Calculated properties

We ran DFT (r2SCAN) on an O atom (bonded to 2 In and 1 Ga; 2.69 Å from the defect) at an O vacancy holding one H (charge +1; as H on metal; the missing O was bonded to 1 In, 1 Ga and 2 Zn; nearest metals Ga at 1.9 Å, Zn at 2.0 Å, In at 2.3 Å, Zn at 2.6 Å and Ga at 3.5 Å) in amorphous InGaZnO4 of low density (5.53 g/cm³) (remark: such values missed their lab check; a learned potential made the glass) and found that its ¹⁷O quadrupole coupling C_Q (eQV_zz/h) is 4.57 MHz and its quadrupolar asymmetry parameter ηQ is 0.52.